Simulation summary

CaRh2GaSi (space group I4mm), at 15 GPa
functional: PET-OMat-S (machine-learned potential)
min. optical phonon freq. at Γ (imag. as negative): 164.8 cm^-1

Sc2InAl2N5 (space group R3m)
functional: PET-OMAD-S (machine-learned potential)
min. optical phonon freq. at Γ (imag. as negative): 101.6 cm^-1
lattice thermal conductivity at 300 K, averaged over x, y and z: 9.150 W/mK
phonon thermal conductivity κph in the plane normal to c at 300 K: 10.05 W/mK
c-axis component of the lattice thermal conductivity tensor at 300 K: 7.351 W/mK
average κL at 300 K (isotopically pure): 9.154 W/mK

hexagonal intermetallic YNiGa (space group P63/mmc, No. 194)
functional: PBEsol
min. optical phonon freq. at Γ (imag. as negative): 83.14 cm^-1

rhombohedral NaGeCl3 (space group R3c, No. 161), +2.25% biaxial strain in the (0001) plane
functional: GAM
min. optical phonon freq. at Γ (imag. as negative): 44.25 cm^-1
ε∞ (isotropic average): 2.764
directionally averaged long-wavelength refractive index: 1.663
Δn (ne − no): -0.034

orthorhombic MgCd3SeTe3 (space group Pmm2, No. 25)
functional: PBEsol
min. optical phonon freq. at Γ (imag. as negative): 31.53 cm^-1

triclinic ZrAuCl6 (zirconium gold chloride) (space group P-1, No. 2), -2% biaxial strain in the (010) plane
functional: r²SCAN+D3(BJ)
min. optical phonon freq. at Γ (imag. as negative): 58.53 cm^-1

ceria (CeO2) (space group Fm-3m)
functional: r²SCAN
min. optical phonon freq. at Γ (imag. as negative): 270.9 cm^-1
lattice thermal conductivity at 300 K, averaged over x, y and z: 14.49 W/mK
average κL at 300 K (isotopically pure): 14.51 W/mK
observed: thermal conductivity 12.1 W/(m K) (ceramic, 99+% pure, density 7.0 g/cm3)

tetragonal ordered In0.4Al0.6P (space group I-4m2, No. 119)
functional: GFN1-xTB (tight binding)
min. optical phonon freq. at Γ (imag. as negative): 49.65 cm^-1

orthorhombic Ca2GeSe4 (space group Ama2, No. 40), on the lattice of Sr2GeSe4
functional: r²SCAN
min. optical phonon freq. at Γ (imag. as negative): -34.64 cm^-1
ε∞ (isotropic average): 5.429
directionally averaged long-wavelength refractive index: 2.330

trigonal Ti2CCl2 (space group P-3m1, No. 164)
functional: r²SCAN+D3(BJ)
min. optical phonon freq. at Γ (imag. as negative): 147.7 cm^-1

rhombohedral Mg2Hg5S7 (magnesium mercury sulfide) (space group R3m, No. 160)
functional: PBEsol
min. optical phonon freq. at Γ (imag. as negative): 15.91 cm^-1

tetragonal intermetallic V3Mo5 (space group P4/mmm, No. 123), at 4 GPa
functional: r²SCAN
min. optical phonon freq. at Γ (imag. as negative): 69.47 cm^-1